At the DFT-r2SCAN level, Sr₂Au₂Ge₃ in Cmcm, no. 63 shows a Bader partial charge averaged over Sr sites of 1.40 e, a Bader partial charge averaged over Au sites of -0.71 e and a Bader partial charge averaged over Ge sites of -0.46 e.
At the DFT-r2SCAN level, Mg₄Ag₅ in Immm, no. 71 shows a Bader partial charge averaged over Mg sites of 1.50 e and a Bader partial charge averaged over Ag sites of -1.20 e.
According to DFT-r2SCAN, RbMn(CN)₃ in P2₁/c, no. 14 has a Bader partial charge averaged over Rb sites of 0.90 e, a Bader partial charge averaged over Mn sites of 1.45 e, a Bader partial charge averaged over C sites of 0.77 e and a Bader partial charge averaged over N sites of -1.55 e.
At the r2SCAN+rVV10 level, TlMgPO₄·6H₂O in Pmn2₁, no. 31 shows a Bader partial charge averaged over Tl sites of 0.83 e, a Bader partial charge averaged over Mg sites of 1.78 e, a Bader partial charge averaged over H sites of 0.64 e, a Bader partial charge averaged over P sites of 3.86 e and a Bader partial charge averaged over O sites of -1.42 e.
According to DFT-r2SCAN, Li₂MgSnS₄ in I4̄, no. 82 has a Bader partial charge averaged over Li sites of 0.89 e, a Bader partial charge averaged over Mg sites of 1.67 e, a Bader partial charge averaged over Sn sites of 1.63 e and a Bader partial charge averaged over S sites of -1.27 e.
According to DFT-r2SCAN, LaMgPd₄Ga₂ in R3̄m, no. 166 has a Bader partial charge averaged over La sites of 1.56 e, a Bader partial charge averaged over Mg sites of 1.60 e, a Bader partial charge averaged over Pd sites of -0.94 e and a Bader partial charge averaged over Ga sites of 0.30 e.
At the r2SCAN+rVV10 level, C₉H₁₁FN₂O₅ in P2₁, no. 4 shows a Bader partial charge averaged over C sites of 0.75 e, a Bader partial charge averaged over H sites of 0.23 e, a Bader partial charge averaged over O sites of -1.20 e, a Bader partial charge averaged over N sites of -1.30 e and a Bader partial charge averaged over F sites of -0.68 e.
According to r2SCAN+rVV10, BiIrF₈ in P2₁/m, no. 11 has a Bader partial charge averaged over Bi sites of 2.30 e, a Bader partial charge averaged over Ir sites of 2.52 e and a Bader partial charge averaged over F sites of -0.60 e.
According to DFT-r2SCAN, NiRhIr₆ in P4/mmm, no. 123 has a Bader partial charge averaged over Ni sites of 0.42 e, a Bader partial charge averaged over Rh sites of 0.19 e and a Bader partial charge averaged over Ir sites of -0.10 e.
According to DFT-r2SCAN, Ba2La2MgTi3O12 in P-3 has a Bader partial charge averaged over Ba sites of 1.57 e, a Bader partial charge averaged over La sites of 2.15 e, a Bader partial charge averaged over Mg sites of 1.75 e, a Bader partial charge averaged over Ti sites of 2.32 e and a Bader partial charge averaged over O sites of -1.35 e.
According to DFT-r2SCAN, Cs₂RbMgF₅ in Immm, no. 71 has a Bader partial charge averaged over Cs sites of 0.89 e, a Bader partial charge averaged over Rb sites of 0.91 e, a Bader partial charge averaged over Mg sites of 1.79 e and a Bader partial charge averaged over F sites of -0.89 e.
According to r2SCAN+rVV10, Ba₂Pd₆BiTe in C2/m, no. 12 has a Bader partial charge averaged over Ba sites of 1.35 e, a Bader partial charge averaged over Pd sites of -0.42 e, a Bader partial charge averaged over Bi sites of 0.01 e and a Bader partial charge averaged over Te sites of -0.17 e.